First-principles data

compound; system; method; remark; result
O-covered Ir(111) (0.25 ML, fcc sites, 2×2); N atom (bonded to O, and to Ir of the surface) of intact adsorbed NO, coverage = 0.98/nm2; r2SCAN ΔSCF on r2SCAN+rVV10 geometries; not checked against measurements; "XPS chemical shift of N 1s vs. N bonded to 3 H in NH3(g) (adsorbate-free surface work function added) 1.01 eV; initial-state (IS) shift of the N 1s core-electron binding energy from that of N attached to 3 H in gaseous NH3, corrected by adding the adsorbate-free surface's work function 7.05 eV; final-state (FS) term of the N 1s CLS (ref. N bound to 3 H in NH3 gas, adsorbate-free surface WF added) -6.04 eV"
amorphous InGaZnO4 of low density (5.24 g/cm³); "O atom (bonded to 2 In and 2 Zn; 3.94 Å from the defect) at an O vacancy holding one H (charge -1; as H on metal; the missing O was bonded to 2 In and 2 Zn; nearest metals Zn at 2.1 Å, In at 2.2 Å, In at 2.3 Å, Zn at 2.3 Å and Ga at 3.4 Å)"; HSE06 on r2SCAN geometries; "such values missed their lab check; a learned potential made the glass; it may ionize in a larger cell; metals trap two of the electrons, and in HSE06 such forms are almost never as stable as charge +1"; ¹⁷O NMR quadrupolar coupling parameter C_Q 4.91 MHz
gas-phase ion-pair formation e⁻ + Al(nPr)Cl → AlCl⁻ + nPr⁺ (rearranged) + e⁻; -; ωB97M-V//ωB97X-D3(BJ); not checked against measurements; thermodynamic energy threshold E_thr at 0 K 8.22 eV
CaCu5-type LaCu5; monocrystalline, zero surface specularity, mean over crystallographic orientations; r2SCAN + a Boltzmann size-effect model; "not checked against measurements; its bulk resistivity comes from a calculation that missed its lab check; the phonons aren't converged"; "ρ_film (5 nm, 295 K) 39.6 μΩ·cm; ρ_film (10 nm, 295 K) 33.3 μΩ·cm; ρ_film (20 nm, 295 K) 30.1 μΩ·cm; ρ_film (50 nm, 295 K) 28.4 μΩ·cm"
single Cu adatom on the Ru(0001) surface whose outermost layer is one-quarter Ga; -; transition-state theory on RPBE with PBEsol's prefactor; "not checked against measurements; the added element's arrangement is assumed"; "jump rate per path along the easiest diffusion direction at 25 °C 1.2e+07 s⁻¹; jump rate per path along the easiest diffusion direction at 100 °C 1.3e+08 s⁻¹; jump rate per path along the easiest diffusion direction at 250 °C 2e+09 s⁻¹; jump rate per path along the easiest diffusion direction at 400 °C 9.1e+09 s⁻¹"
chlorine-terminated Ge(001)-2×1 surface; reaction SiCl2(g) + Cl* → SiCl3* (insertion in a surface bond) at a surface Ge atom, slab model with a 2.56 nm² lateral cell; transition-state theory on HSE06-D3(BJ)//r2SCAN+rVV10; not checked against measurements; "log10(rate/s⁻¹) per free site from the gas at 1 Torr, 300 °C 3.0; log10(rate/s⁻¹) per free site from the gas at 1 Torr, 400 °C 2.8; log10(rate/s⁻¹) per free site from the gas at 1 Torr, 500 °C 2.6; log10 k_ads→TS (k in s⁻¹) at 300 °C 10.9; log10 k_ads→TS (k in s⁻¹) at 400 °C 11.0; log10 k_ads→TS (k in s⁻¹) at 500 °C 11.1"
ZnO (P63mc) with Al on 1.39% of the Zn sites (5.9×10²⁰ cm⁻³); periodic array of neutral dopants, at the undoped r2SCAN lattice, no spin-orbit coupling; TASK on r2SCAN geometries; not checked against measurements; "shift caused by doping in the lowest of the levels split from the top of the valence band -0.288 eV; SW of the lowest VBM sublevel 12 %; doping shift ΔEv of the second-lowest-energy component of the split VB edge 0.012 eV; Bloch spectral weight of the second level of the split VBM in order of increasing energy 83 %"
4H-silicon carbide; Ti interstitial defect; r²SCAN; "the spin is unsure; a lower state may be missing"; "unpaired electron count at charge +4 0.0; unpaired electron count at charge +3 1; unpaired electron count at charge +2 2; unpaired electron count at charge +1 3; unpaired electron count at charge 0 2; μ_Ti in the PAW sphere at defect charge state q = +3 0.62 μB"